DFT results

| crystal | symmetry | case | theory | average frequency-normalised phonon broadening at 300 K from Boltzmann transport in r2SCAN with a modified mass for one element [%] | share of κ_lat due to interband phonon tunnelling at 300 K (r2SCAN, Boltzmann equation, mass substitution on one element) [%] | 4-phonon to total scattering rate ratio τ_4ph⁻¹/τ_tot⁻¹ for heat-carrying modes with one element's mass rescaled (phonon BTE, r2SCAN, 300 K) [%] | phonon MFP at 50% κL accumulation at 300 K from the r2SCAN BTE with the atomic mass of one element modified [nm] |
|---|---|---|---|---|---|---|---|
| HgSnAs2 | I-42d, tetragonal | temperature: 300, mass of: Hg, mass: 112.4 | Boltzmann equation in r²SCAN+rVV10, with Hg's mass set to 112.4 | 2.93 | 7.38 | 38.5 | 12.3 |